PBEsol gives the neutral Li interstitial (Li_i) in YUO4 (I4_1/amd) (24 atoms per supercell) a net spin magnetic moment per cell of 5 Bohr magnetons and a largest atomic spin magnetic moment of 1.167 Bohr magnetons.
PBEsol gives the (010) surface plane of Ga5NPAs3 (Cm) (7.6 Å thick layer) an ionization energy of 5.20 eV.
BEEF-vdW gives the (100) surface plane of LaCuZnGa2 (I-4m2) (8.5 Å thick layer) an electron work function of 3.79 eV.
r2SCAN gives a neutral Sr-on-Te antisite (Sr_Te) in SrTeO4 (C2/c) (24 atoms per supercell, pure elements as reference) (remark: doubtful: two programs disagree under PBEsol) an energy of formation of 2.85 eV.
r2SCAN gives the (10-10) surface plane of 2H-AgAlO2 (5.0 Å thick layer) a surface energy γ of 0.98 J m⁻².
r2SCAN predicts that a (110) slab of Pd8Te (around 12 angstroms thick, outermost palladium swapped out for copper) has a density of states within about 0.2 eV of the Fermi energy of 0.471 states/eV per atom.
PBEsol predicts that Pb replacing In (Pb_In) in SrNi4In2 (I4/mcm) (substitution level 1/8) has a density of states within about 0.4 eV of the Fermi energy of 0.917 states/eV per atom.
HSE06 gives Ta substituting for Y in YIr2 (P63/mmc) (8.33% Ta) a density of states within about 0.4 eV of the Fermi energy of 0.445 states/eV per atom.